First-principles data

According to ωB97M-V/SMD//B3LYP-D4 with no outer waters, [Mn(SO4)(H2O)5]⁰(aq) (octahedral, sextet, ligand bound by 1 sulfuryl O; ligand, in any protonation state: sulfate) has a net atomic charge of manganese from intrinsic atomic orbitals of 1.46 e, an IAO-derived net charge of bound SO4 of -1.70 e, an average intrinsic atomic orbital (IAO) charge per coordinated water molecule of 0.05 e, an IAO charge on the most positive H of 0.434 e and a spin population at the Mn center of 4.80.
According to ωB97M-V/SMD//B3LYP-D4 with no outer waters, [Mn(OH)3(H2O)3]⁰(aq) (octahedral, S = 2) has a net atomic charge of manganese from intrinsic atomic orbitals of 1.65 e, an average intrinsic atomic orbital (IAO) charge per coordinated water molecule of 0.08 e, an average OH ligand charge (IAO) of -0.63 e, an IAO charge on the most positive H of 0.437 e and a spin population at the Mn center of 3.86.
According to ωB97M-V/SMD//B3LYP-D4 with no outer waters, the triply charged cation [Mn(H2O)6]³⁺ in water (octahedral, S = 2) has a net atomic charge of manganese from intrinsic atomic orbitals of 1.80 e, an average intrinsic atomic orbital (IAO) charge per coordinated water molecule of 0.20 e, an IAO charge on the most positive H of 0.467 e and a spin population at the Mn center of 3.86.
At the ωB97M-V/SMD//B3LYP-D4 with no outer waters level, [Mn(NH3)(H2O)6]²⁺ in aqueous solution (pentagonal bipyramidal, sextet) shows a net atomic charge of manganese from intrinsic atomic orbitals of 1.47 e, an intrinsic atomic orbital charge on the ammonia ligand of 0.13 e, an average intrinsic atomic orbital (IAO) charge per coordinated water molecule of 0.07 e, an IAO charge on the most positive H of 0.434 e and a spin population at the Mn center of 4.82.
According to ωB97M-V/SMD//B3LYP-D4 with no outer waters, aqueous [Mn(C3H2O4)(H2O)4] (octahedral, sextet, ligand bound by 2 carboxyl O; ligand, in any protonation state: malonate) has a net atomic charge of manganese from intrinsic atomic orbitals of 1.45 e, an intrinsic atomic orbital charge on the malonate ligand of -1.75 e, an average intrinsic atomic orbital (IAO) charge per coordinated water molecule of 0.08 e, an IAO charge on the most positive H of 0.431 e and a spin population at the Mn center of 4.79.